## YB6 (space group Pm-3m)
r2SCAN results
average volume per atom: 9.8 Å³ per atom

## BeS2Sn (space group P3m1)
PET-MAD-S 1.6 (machine-learned potential) results
stiffness matrix element C11: 118.8 GPa
stiffness matrix element C12: 34.72 GPa
stiffness matrix element C13: 2.82 GPa
stiffness matrix element C33: 12.76 GPa
stiffness matrix element C44: -0.09 GPa

## F3INa4 (space group Pm-3m)
PBEsol results
me*: 0.45 m₀

## HfSiW (space group P3m1)
PBEsol results
compression modulus: 165 GPa

## half-Heusler NiSiTi
PBEsol results
calculated minimum vertical band gap: 1.256 eV

## half-Heusler BiPtY
PBEsol0 results
calculated band gap: 0.00 eV

## AuGeLa (space group P63mc)
r2SCAN results
remark: doubtful
density of electronic states g(E) within roughly 0.2 eV on either side of the Fermi level: 0.204 states/eV per atom

## MgCd2S3 (space group I-4m2), on the lattice of MgZn2S3
PBEsol results
calculated minimum vertical band gap: 2.072 eV